Computed values

Task: estimate the transition-state theory on HSE06-D3(BJ)//r2SCAN+rVV10 result for the etch step (*N)2(*NH)SiF + HF(g) → (*N)2SiF2···*NH2 (HF adding across the Si-N back bond (to *NH); biaxially strained by +4%) on β-Si3N4(0001) with 6.0 NH2 and 6.0 NH per nm² (1.62 nm² cell) (remark: r2SCAN+rVV10 missed its lab check on barriers; a higher saddle may lie on the way).
Answer: log10 of the rate constant of crossing the barrier in s⁻¹ (from the adsorbed state, 25 °C) -11.7, log10 of the rate constant of crossing the barrier in s⁻¹ (from the adsorbed state, 250 °C) -1.4 and log10 of the rate constant of crossing the barrier in s⁻¹ (from the adsorbed state, 600 °C) 4.1

Q: What does transition-state theory on RPBE//r2SCAN+rVV10 give for the reaction SiH2Cl* → SiH2* + Cl* (decomposition of an adsorbed fragment; the group's Cl moves to a surface Si atom that is three or more bonds from its site, and its Si atom bonds to a surface Si atom that is two bonds from its site) at the two atoms of one dimer (Si-SiH2Cl and Si-Cl) on otherwise clean Si(001)-2×1 at ε∥ = −3.0% (periodic surface cell, 2.22 nm²) (remark: r2SCAN+rVV10 missed its lab check on barriers; a state with two lone dangling bonds may have a lower, spin-polarized form; the reference surface relaxed to a lower form)?
A: The log10 of the rate constant of crossing the barrier in s⁻¹ (400 °C) is 7.2, the log10 of the rate constant of crossing the barrier in s⁻¹ (600 °C) is 8.2, the log10 of the rate constant of crossing the barrier in s⁻¹ (800 °C) is 8.8 and the log10 of the rate constant of crossing the barrier in s⁻¹ (1000 °C) is 9.3.

Task: estimate the transition-state theory on r2SCAN+rVV10 result for the ligand transfer O* + NbCl5 → O-NbCl4* + Cl*, which hands Cl to a top Al atom (originally bonded to 3 O) on pristine amorphous Al₂O₃ surface (1.11 nm^2 surface supercell) (remark: not checked against measurements; a higher saddle may lie on the way; a ligand has nearly transferred in the adsorbed state; one patch of a glass that a learned potential made).
Answer: log10 of the rate constant of crossing the barrier in s⁻¹ (from the adsorbed state, 150 °C) 2.7, log10 of the rate constant of crossing the barrier in s⁻¹ (from the adsorbed state, 250 °C) 4.5 and log10 of the rate constant of crossing the barrier in s⁻¹ (from the adsorbed state, 350 °C) 5.7

Task: estimate the transition-state theory on ωB97M-V//r2SCAN+rVV10 result for the reaction O-Fe(C5H5)* + H2O → O-Fe(OH)* + CpH (co-reactant's ligand exchange; following O-H* + FeCp2 → O-Fe(C5H5)* + CpH; the grafted Fe is bonded to one O and one OH of the surface) on SiO₂(101) surface (α-cristobalite) bearing 4.9 OH/nm² as single silanols (periodic surface cell, 1.63 nm²) (remark: r2SCAN+rVV10 missed its lab check on barriers; the products lie above the transition state).
Answer: log10 of the rate constant of crossing the barrier in s⁻¹ (from an intermediate, 300 °C) 6.1 and log10 of the rate constant of crossing the barrier in s⁻¹ (from an intermediate, 400 °C) 7.0

Task: estimate the transition-state theory on r2SCAN+rVV10 result for the reaction N2H4 → NHNH2* + H* (dissociative adsorption) on wurtzite-structured ZnO(101̄0) with no adsorbates (periodic surface cell, 1.34 nm²) (remark: this method missed its lab check on barriers; a lower path may exist).
Answer: log10 of the rate constant of crossing the barrier in s⁻¹ (from the adsorbed state, 100 °C) 5.2, log10 of the rate constant of crossing the barrier in s⁻¹ (from the adsorbed state, 200 °C) 6.9, log10 of the rate constant of crossing the barrier in s⁻¹ (from the adsorbed state, 300 °C) 8.0 and log10 of the rate constant of crossing the barrier in s⁻¹ (from the adsorbed state, 400 °C) 8.8

Task: estimate the transition-state theory on r2SCAN+rVV10 result for the reaction AlCl3(g) → AlCl2* + Cl* (dissociative adsorption) at two bonded surface atoms (bare Ge and bare Ge) on otherwise H-covered Ge(110) (1.36 nm² cell) (remark: this method missed its lab check on barriers).
Answer: log10 of the rate constant of crossing the barrier in s⁻¹ (from the adsorbed state, 300 °C) 10.6, log10 of the rate constant of crossing the barrier in s⁻¹ (from the adsorbed state, 400 °C) 10.9 and log10 of the rate constant of crossing the barrier in s⁻¹ (from the adsorbed state, 500 °C) 11.1

Task: estimate the transition-state theory on HSE06-D3(BJ)//r2SCAN+rVV10 with a ωB97M-V cluster correction result for the reaction Ga(CH3)2* + H* → GaCH3* + CH4(g) (elimination from an adsorbed fragment; the group's CH3 leaves with the other site's H) at the two atoms of one dimer (Ge-Ga(CH3)2 and Ge-H) on otherwise H-terminated Si(001)-(2×1) (slab area 2.36 nm² per cell) (remark: not checked against measurements).
Answer: log10 of the rate constant of crossing the barrier in s⁻¹ (400 °C) -3.1, log10 of the rate constant of crossing the barrier in s⁻¹ (600 °C) 0.5, log10 of the rate constant of crossing the barrier in s⁻¹ (800 °C) 2.7 and log10 of the rate constant of crossing the barrier in s⁻¹ (1000 °C) 4.3

Task: estimate the transition-state theory on RPBE//r2SCAN+rVV10 result for the reaction AlCH3(g) + H* → AlH(CH3)* (insertion in a surface bond) at a surface In atom on H-covered InN(0001) (H on three top atoms in four, 1.30 nm² cell) (remark: not checked against measurements; a carrier lies partly on the slab's underside).
Answer: log10 of the rate constant of crossing the barrier in s⁻¹ (from the adsorbed state, 400 °C) 10.6, log10 of the rate constant of crossing the barrier in s⁻¹ (from the adsorbed state, 550 °C) 11.2 and log10 of the rate constant of crossing the barrier in s⁻¹ (from the adsorbed state, 700 °C) 11.6

Task: estimate the transition-state theory on rev-vdW-DF2//r2SCAN+rVV10 result for the ligand transfer O* + BBr3 → O-BBr2* + Br*, which hands Br to a top Hf atom (originally bonded to 6 O) on adsorbate-free m-HfO₂(1̄11) (1.31 nm^2 surface supercell) (remark: not checked against measurements; a higher saddle may lie on the way; the saddle covers only a later part of the step).
Answer: log10 of the rate constant of crossing the barrier in s⁻¹ (from the adsorbed state, 150 °C) 9.2, log10 of the rate constant of crossing the barrier in s⁻¹ (from the adsorbed state, 250 °C) 9.9 and log10 of the rate constant of crossing the barrier in s⁻¹ (from the adsorbed state, 350 °C) 10.3